Within SevenNet-l3i5 (machine-learned potential), a neutral Sr vacancy (V_Sr) in Sr3RuO6 in R-3 (40-atom supercell, elemental reference states) is found to have a formation enthalpy of 6.7 eV. Within r2SCAN+SOC, a neutral La vacancy (V_La) (site 1 of 3) in SrLa3Ti4O12 in Pmm2 (40-atom supercell, elemental reference states) is found to have a formation enthalpy of 2.5 eV.